Calculated properties

B1 C4 Cu1 N4 (P-43m), In atom occupying a B lattice site, 1 in 4 by r²SCAN -> computed largest eigenvalue gap in the neighborhood of the Fermi level 3.288 eV, computed energy gap between occupied and unoccupied states 3.288 eV
Ag1 Ga1 In1 La1 (F-43m), (110) surface, 7.5 Å film by GGA-PBEsol -> specific surface energy 0.86 J/m2
Co4 Nb1 Ni1 (F-43m), neutral vacant Ni site, 24-atom cell by PBEsol+DMFT -> maximum dynamically screened moment of a d shell in the paramagnetic state 0.510 μ_B, highest instantaneous on-site magnetic moment of the d electrons 1.760 μ_B
IrCo (Pnma), (001) surface, 10.3 Å film by GGA-PBEsol -> average DOS within approximately ±0.2 eV of the Fermi level 1.572 states/eV per atom, spin polarization ratio near the Fermi energy -18.74 %, largest atomic spin magnetic moment 1.733 μ_B